Simulation summary

DD-PBE0 on HSE06 geometries gives a Ni(In) center in bixbyite In2O3 [Ia-3, no. 206] (charge -1, spin 1, on the In site with 6 O at a mean 2.18 Å, about S6 symmetry, nucleus: In with 6 O at 2.17 to 2.19 Å, 5.08 Å from the atom with the most spin, mean of 6 alike) an indium-115 quadrupole coupling constant eQV_zz/h of 152 MHz and an integrated spin magnetization in the atom's Voronoi volume of 0.000 electrons.
DD-PBE0 on HSE06 geometries gives a Cr(Ga) center in InGaZnO4 [P2/m, no. 10] (Ga and Zn ordered in rows, charge +2, spin 1/2, about Cs symmetry, nucleus: In with 6 O at 2.13 to 2.27 Å, 3.61 Å from the atom with the most spin, mean of 2 alike) (remark: the sign means little, as η is near 1) an indium-115 quadrupole coupling constant eQV_zz/h of 159 MHz.